Computed values

According to DD-r2SCANH with spin-orbit coupling, rhombohedral Cd3SF4 (R-3m) has a smallest vertical gap relative to the band gap Eg, both from DD-r2SCANH of 0.00 eV.
At the r²SCAN level, Y5Hf3N8 (R-3m) shows a K0 of 209 GPa.
According to r²SCAN, rhombohedral CsTaF6 (cesium tantalum fluoride) (R-3) has a theoretical minimum direct band gap of 7.20 eV and a theoretical Eg^SOC of 7.03 eV.
At the rev-vdW-DF2 level, SiPSe (C2) shows a mass density of 3.23 g/cm3 and an energy above the lowest-energy combination of other phases of 24 meV per atom.
At the GGA-PBEsol level, monoclinic CaY6ThC10 (calcium yttrium thorium carbide) (Pm) shows a volume of 15.9 Å³ per atom.
At the G0W0 from r2SCAN, before the exciton level, CrVO4-type InPO4 (Cmcm) shows a theoretical fundamental gap from G0W0 without electron–hole interaction of 5.73 eV.
According to r²SCAN, triclinic Pt7WTi5Ge5Sb2 (P1) has a mass density of 10.50 g/cm3, an energy above the lowest-energy combination of other phases of 105 meV per atom and an energy of cohesion of 5.52 eV/atom.
At the r²SCAN level, monoclinic V7MnAg7SiF48 (C2/m) (remark: the magnetic order is undecided) shows a maximum local magnetic moment of 4.05 Bohr magnetons, a saturation magnetization of 0.06 T and a ferromagnetic stabilization energy relative to the lowest competing magnetic order of 0.0 meV per magnetic atom.
According to HSE06 without dispersion (on r2SCAN+rVV10's structures), rhombohedral Sb2Te3 (R-3m) (scheme: MBD-FI, parts: layers) has an exfoliation energy E_exf at the HSE06 level with no vdW term of 1.4 meV Å⁻².
At the r2SCAN+U level, monoclinic GeMo2O5(10-1) surface (C2/c) shows a specific surface energy of 1.17 J/m².
According to r²SCAN, a neutral vacancy on the Sr sublattice in rhombohedral Sr15GeO16 (R3m) (strontium chemical potential at its upper limit) has a defect formation energy of 3.18 eV.
According to r²SCAN, the (0001) surface of Sc2Zr3HgB8Bi (P3m1) has a specific surface energy of 0.25 J/m².
At the r²SCAN level, hexagonal BaZrP2 (barium zirconium phosphide) (P63/mmc) shows a volume of 24.8 Å³ per atom.
At the r2SCAN+rVV10 level, trigonal YMgAgAs2 (yttrium magnesium silver arsenide) (P3m1) shows a volume of 21.8 Å³ per atom.
At the HSE06 level, orthorhombic Cs2GeO3 (Cmcm) shows a heat of formation of -1.71 eV/atom.
At the r²SCAN level, Ti2ZnSb3 (P42/nmc) shows a mass density of 7.19 g/cm3, an energy above the lowest-energy combination of other phases of 42 meV per atom, an energy of cohesion of 3.45 eV/atom and a DOS at EF of 0.44 per eV per atom.